DFT results

Co$_3$Cu$_2$ (space group R-3m) / MACE-MPA-0 (machine-learned potential) / lowest optical phonon at the zone centre (negative if imaginary) 77.96 cm⁻¹